Q: What does r2SCAN meta-GGA give for LaMnCuC (P4/nmm, tetragonal)?
A: The bulk modulus is 94 GPa.

Task: estimate the r2SCAN+rVV10 result for Tl2YGaBr6 (R3, rhombohedral).
Answer: mean electron effective mass 1.40 m_e

Q: What does r2SCAN meta-GGA give for Na5Li3Cl8 (R-3m)?
A: The nearest neighbours (Li–Cl) is 2.64 Å and the nearest neighbours (Na–Cl) is 2.72 Å.

Task: estimate the r2SCAN+rVV10 result for C12H14N2O6P2Zn (P-1, triclinic).
Answer: theoretical least direct gap 3.14 eV

Task: estimate the r2SCAN meta-GGA result for Eu2SiS4 (P21/m).
Answer: electrons per atom (filled shells, Eu 5d) 1.3, electrons per atom (filled shells, Eu 4f) 7.0, band centre from the valence band top (filled shells, Eu 4f) -0.23 eV, electrons per atom (filled shells, Si 3p) 2.2, electrons per atom (filled shells, S 3p) 4.7 and band centre from the valence band top (filled shells, S 3p) -4.43 eV

Task: estimate the r2SCAN meta-GGA result for Na2HfSeS2 (C2/m).
Answer: hole mass (at 4° from the normal to the bc plane) 0.52 m_e, hole mass (along b) 0.91 m_e and hole mass (at 4° from c) 1.9 m_e

Q: What does r2SCAN+rVV10 give for CdIn2Cl2F2 (C2/m, monoclinic)?
A: The nearest neighbours (Cd–F) is 2.28 Å, the nearest neighbours (In–F) is 2.43 Å and the nearest neighbours (Cd–Cl) is 2.59 Å.

Q: What does r2SCAN+rVV10 shifted to the HSE06 gap give for LiSr2CeTe4 (P2/m, monoclinic)?
A: The theoretical onset above band gap is 0.93 eV, the onset of direct absorption at 10 per μm is 3.19 eV, the direct absorption at 589 nm is 0.12 per μm and the efficiency of an ideal solar cell 0.5 μm thick by direct absorption is 8.9 %.

Q: What does r2SCAN meta-GGA give for Zr4RhCu (I422, tetragonal)?
A: The field gradient Vzz (Zr) is -7.34 ×10²¹ V/m², the field gradient's asymmetry (Zr) is 0.63, the quadrupole coupling size (Zr) is 31.3 MHz, the highest NQR line (Zr) is 8.79 MHz, the field gradient Vzz (Rh) is -4.81 ×10²¹ V/m² and the field gradient's asymmetry (Rh) is 0.00.

Task: estimate the r2SCAN+rVV10 result for Tl2TcI2Br4 (C2/m, monoclinic).
Answer: mean Bader charge (Tl) 0.69 e, mean Bader charge (Tc) 1.29 e, mean Bader charge (I) -0.36 e and mean Bader charge (Br) -0.49 e

Q: What does r2SCAN meta-GGA give for La2VPt3Si4 (P-4m2, tetragonal)?
A: The resistivity times mean free path along worst axis is 265 ×10⁻¹⁶ Ω m².

Task: estimate the r2SCAN+rVV10 result for C4H12Cl3N4O2Rh (P-1).
Answer: electrons per atom (filled shells, Rh 4d) 7.5, band centre from the valence band top (filled shells, Rh 4d) -2.19 eV, electrons per atom (filled shells, C 2p) 2.5, band centre from the valence band top (filled shells, C 2p) -5.48 eV, electrons per atom (filled shells, O 2p) 4.2 and band centre from the valence band top (filled shells, O 2p) -5.80 eV

Task: estimate the r2SCAN meta-GGA result for Sc2Co4GaGe3 (P-4m2, tetragonal).
Answer: theoretical band gap 0.00 eV

Task: estimate the r2SCAN meta-GGA result for Mg3Ir2PdIn3 (P-62m, hexagonal).
Answer: quadrupole coupling size (Pd) 8.33 MHz, highest NQR line (Pd) 2.50 MHz, field gradient Vzz (In) 13.8 ×10²¹ V/m², field gradient's asymmetry (In) 0.08, quadrupole coupling size (In) 257 MHz and highest NQR line (In) 42.9 MHz

Task: estimate the r2SCAN+rVV10 result for Ba4Sn2Bi5 (P2/m, monoclinic).
Answer: volume 37.5 Å³/atom

Task: estimate the r2SCAN meta-GGA result for U3Ni3Sb4 (I-43d, cubic).
Answer: effective density of valence states at 300 K 3.4e+20 per cm³, distance to the next valence band of its spin 0.01 eV and distance to the valence top of the other spin 0.21 eV